Crystal; Space group; Case; Functional; Remark; Result
PdNiAg2; Pmmm, orthorhombic; NSP calculation; rSCAN; doubtful; near-Fermi-level density of states (DOS, window half-width ≈ 0.4 eV) 0.894 states/eV per atom
NaFeAs; P4/nmm, tetragonal; uniaxial strain ε = +2% along [001]; GGA-PBE; doubtful; computed band gap 0.00 eV
Ca3SiGe5; R3, rhombohedral; biaxially strained by -0.8% in the (0001) plane; GGA-PBE; -; "lattice parameter a 6.928 Å; cell parameter along the c axis 15.07 Å; theoretical density 4.068 g cm⁻³; mean NN distance 2.683 Å; distance from germanium to the closest atom in its first coordination shell 2.478 Å; maximum distance from Ge to its first-shell neighbors 2.559 Å"
Li2PbTiO4; I-4m2; at 4 GPa; GGA-PBE; doubtful: the gap is so narrow that the bands may be inverted; me* 0.82 m_e